According to DD-r²SCAN, the point defect Ge_N in aluminum nitride (AlN) (lowest-energy structure taken separately for each charge) (remark: not checked against measurements) has a charge-state -1 relaxation volume, Fermi level pinned to the valence band edge of 19.9 Å^3, a V_rel (q = -1, EF = CBM) of 12.9 Å^3, a strain derivative of the defect formation energy, dE_f/dε, for biaxial tension in the (001) plane, q = -1, EF at the VBM of -535 meV/% and a ∂E_form/∂ε for [100] uniaxial loading with free lateral relaxation, tensile strain positive, charge -1, Fermi energy at the VBM of -191 meV/%.
At the DD-r²SCAN level, Co on Ge's site in rutile GeO2 in P42/mnm (in its lowest form at each charge) (remark: not checked against measurements) shows a charge-state -2 relaxation volume, Fermi level pinned to the valence band edge of 7.5 Å^3 and a V_rel (q = -2, EF = CBM) of -9.2 Å^3.
At the DD-r²SCAN level, the point defect Zn_In in bixbyite indium(III) oxide in No. 206 (lowest-energy structure taken separately for each charge) (remark: not checked against measurements) shows a charge-state -1 relaxation volume, Fermi level pinned to the valence band edge of -3.3 Å^3, a V_rel (q = -1, EF = CBM) of -8.9 Å^3, a strain derivative of the defect formation energy, dE_f/dε, for biaxial tension in the (001) plane, q = -1, EF at the VBM of 37 meV/%, a strain sensitivity of the defect formation energy under [110] uniaxial tensile stress, signed minimum over orientations (q = -1, Fermi level at VBM) of 8 meV/% and a formation energy change per unit tensile strain under [110] uniaxial stress, highest value over orientations, q = -1, EF at the valence band maximum of 18 meV/%.
According to r2SCAN, the point defect Ni_Si in silicon (Si) (lowest-energy structure taken separately for each charge) (remark: the spin is unsure) has a charge-state -1 relaxation volume, Fermi level pinned to the valence band edge of -7.9 Å^3, a V_rel (q = -1, EF = CBM) of -5.1 Å^3, a min. slope of formation energy vs. (001) biaxial tensile strain across orientational variants of the defect, q = -1, EF = VBM of -53 meV/%, a (dE_f/dε_∥)_max over orientations, (001) biaxial strain, tension positive, q = -1, EF = E_VBM of 117 meV/%, a strain sensitivity of the defect formation energy under [110] uniaxial tensile stress, signed minimum over orientations (q = -1, Fermi level at VBM) of -67 meV/% and a formation energy change per unit tensile strain under [110] uniaxial stress, highest value over orientations, q = -1, EF at the valence band maximum of 55 meV/%.